According to DFT-HSE06, Sb on Sn's site next to Zn on Sn's site in rutile SnO2 [P42/mnm] (charge 0, spin 1/2, about Cs symmetry, nucleus: Sn with 6 O at 2.02 to 2.10 Å, 4.8 Å from the atom with the most spin, mean of 2 alike) (remark: the isotropic part lacks core polarization) has a smallest-magnitude principal value of the ¹¹⁹Sn hyperfine tensor of 10.9 MHz, an intermediate-magnitude principal value of the ¹¹⁹Sn hyperfine tensor of 13.4 MHz and a tin-119 hyperfine tensor eigenvalue with the largest absolute value of 13.5 MHz.